{"compound": "Lu₂ZrO₅", "space_group": "Cmcm", "system": "(001) surface, thickness t = 16.1 Å", "method": "HSE06", "surface energy σ [J m-2]": 1.41}
{"compound": "W4Ni9", "space_group": "R-3m", "system": "(10-11) surface, 7.9 Å film", "method": "r²SCAN", "surface energy σ [J m-2]": 2.81}
{"compound": "Co₄Cu", "space_group": "R3̄m", "system": "(101̄1) surface, thickness t = 8.5 Å", "method": "MEAM (force field)", "surface energy σ [J m-2]": 2.03}
{"compound": "InTeS₂", "space_group": "R3̄m", "system": "(101̄0) surface, thickness t = 4.4 Å", "method": "PBEsol", "remark": "doubtful: the reference from which the result counts may be unsound", "surface energy σ [J m-2]": 0.45}
{"compound": "Mg4RhNi", "space_group": "I422", "system": "(100) surface, 12.4 Å film", "method": "r2SCAN+rVV10", "surface energy σ [J m-2]": 1.60}
{"compound": "Co₂Pt", "space_group": "C2/m", "system": "(100) surface, thickness t = 7.7 Å", "method": "HSE06", "remark": "doubtful: it includes the strain energy of another functional's geometry", "surface energy σ [J m-2]": 1.75}
{"compound": "SrInN", "space_group": "P4/nmm", "system": "(100) surface, thickness t = 3.8 Å", "method": "PBEsol", "surface energy σ [J m-2]": 0.70}
{"compound": "Ti6In2O", "space_group": "P-3m1", "system": "(10-10) surface, 15.2 Å film", "method": "r²SCAN", "surface energy σ [J m-2]": 1.75}
{"compound": "Ta₂PtPd₄", "space_group": "C2/m", "system": "(100) surface, thickness t = 8.9 Å", "method": "r2SCAN+rVV10+SOC", "remark": "doubtful: it includes the strain energy of another functional's geometry", "surface energy σ [J m-2]": 2.60}
{"compound": "Sc2CoSiGe", "space_group": "C2/m", "system": "(010) surface, 5.9 Å film", "method": "PET-OMat-S (machine-learned potential)", "surface energy σ [J m-2]": 1.76}
{"compound": "Mg₂Rh₂Si", "space_group": "P4/mbm", "system": "(100) surface, thickness t = 12.1 Å", "method": "LDA", "remark": "doubtful: it includes the strain energy of another functional's geometry", "surface energy σ [J m-2]": 2.10}
{"compound": "MgCdSTe", "space_group": "R3m", "system": "(11-20) surface, 6.5 Å film", "method": "PET-MAD-S 1.6+D3(BJ) (machine-learned potential)", "surface energy σ [J m-2]": 0.49}